DFT results

Ga$_4$Y$_3$N$_7$ (#160) by PET-OMAD-S (machine-learned potential) => K$_0$ 134 GPa
Y$_4$IrNi$_3$ (#139) by PBEsol => K$_0$ 105 GPa
Mn$_6$ZnSn (#6) by MACE-MPA-0 (machine-learned potential) (remark: doubtful) => K$_0$ 83 GPa
Ti$_4$Ge$_2$SnPb (#10) by PBEsol => K$_0$ 99 GPa
Mo$_2$N (#162) by r2SCAN => K$_0$ 314 GPa; vs measured: Mo2N (phase not stated): bulk modulus 301 GPa
IrBO$_3$ (#167) by r2SCAN => K$_0$ 247 GPa
Sc3CrN4 (P2/c) by PET-OMat-S (machine-learned potential) (remark: not the ground state) => K$_0$ 211 GPa
K$_2$PbCl$_4$ (#12), fixed Rb$_2$PbCl$_4$ cell by PBEsol => K$_0$ 7 GPa
Ni$_5$PdIn$_2$ (#139) by PBEsol => K$_0$ 177 GPa
NaCd2InS4 (I-42m) by PET-MAD-S 1.6+D3(BJ) (machine-learned potential) => K$_0$ 50 GPa
Mn$_5$Ni$_6$Al (#71) by MACE-MPA-0 (machine-learned potential) => K$_0$ 155 GPa
Zr3NbN (Pm-3m) by PBEsol => K$_0$ 162 GPa
Cu$_2$InGaSe$_2$Te$_2$ (#5) by r2SCAN => K$_0$ 57 GPa
Al$_5$N$_2$P$_2$As (#119) by PET-OMat-S (machine-learned potential) => K$_0$ 104 GPa
Sc5OsPd4 (P4/mmm) by SevenNet-l3i5 (machine-learned potential) => K$_0$ 128 GPa
Ba$_3$ZnTaNbO$_9$ (#156) by MACE-MPA-0 (machine-learned potential) => K$_0$ 129 GPa
Cs$_2$LiCrF$_6$ (#164) by SevenNet-l3i5 (machine-learned potential) => K$_0$ 21 GPa
Mg$_4$Au$_3$Sb (#139) by HSE06 => K$_0$ 71 GPa
CoPt$_6$Ni (#123) by PBEsol => K$_0$ 271 GPa
Ca2TeF2 (P-3m1) by SevenNet-l3i5 (machine-learned potential) => K$_0$ 47 GPa
Cu$_8$Ru (#139) by MACE-MPA-0 (machine-learned potential) => K$_0$ 145 GPa
Ti$_4$Ag$_3$ (#139) by EAM (force field) => K$_0$ 96 GPa
LiTlGeF$_6$ (#216) by PET-MAD-S 1.6 (machine-learned potential) => K$_0$ 36 GPa
Ca$_4$Ga$_3$Ge (#25) by SevenNet-0 (machine-learned potential) => K$_0$ 37 GPa